Simulation summary

Crystal & Space group & Theory & Remark & Bulk over shear modulus & Longitudinal sound speed [km/s] & Transverse sound speed [km/s] & Mean sound speed [km/s] & Debye temperature [K] & Minimum lattice thermal conductivity [W/(m K)] \\
\hline
NaSi & C2/c, No. 15 & r2SCAN meta-GGA & - & 1.84 & 4.45 & 2.50 & 2.78 & 288 & 0.64 \\
elpasolite Cs$_2$NaLaBr$_6$ & - & r²SCAN+rVV10 & - & 1.93 & 2.86 & 1.58 & 1.76 & 156 & 0.30 \\
C$_{20}$H$_{22}$N$_4$O$_6$S$_2$ & P$\bar{1}$, No. 2 & r²SCAN+rVV10 & - & 3.30 & 3.73 & 1.73 & 1.95 & 272 & 0.87 \\
SrCa$_3$Sn$_4$O$_{12}$ & Pm, No. 6 & r2SCAN meta-GGA & - & 1.88 & 6.99 & 3.90 & 4.34 & 555 & 1.5 \\
Y$_7$Al$_2$Te$_2$ & Imm2, No. 44 & r2SCAN meta-GGA & metallic, and in good metals electrons carry most of the heat & 1.86 & 4.52 & 2.53 & 2.82 & 274 & 0.57 \\
Rh(SO$_4$)F & P$\bar{1}$, No. 2 & r2SCAN meta-GGA & - & 1.65 & 5.26 & 3.04 & 3.38 & 443 & 1.2 \\
C$_{19}$H$_{16}$O$_2$ & P$\bar{1}$, No. 2 & r²SCAN+rVV10 & - & 2.52 & 3.75 & 1.91 & 2.14 & 304 & 0.96 \\
AgGaTeSe & Cc, No. 9 & r²SCAN+rVV10 & - & 3.21 & 3.63 & 1.70 & 1.91 & 190 & 0.43 \\
SrB$_2$TeO$_6$ & R$\bar{3}$, No. 148 & r2SCAN meta-GGA & - & 2.63 & 6.08 & 3.05 & 3.43 & 436 & 1.2 \\
Cu2OCl2 & Fddd & r2SCAN meta-GGA & - & 3.02 & 3.83 & 1.83 & 2.06 & 236 & 0.62 \\
Ru$_3$Se$_8$ & R$\bar{3}$, No. 148 & r2SCAN meta-GGA & metallic, and in good metals electrons carry most of the heat & 1.35 & 4.93 & 3.01 & 3.32 & 366 & 0.83 \\
HfTi$_3$As$_2$P$_2$ & P3m1, No. 156 & r2SCAN meta-GGA & metallic, and in good metals electrons carry most of the heat & 1.53 & 6.26 & 3.70 & 4.10 & 476 & 1.2 \\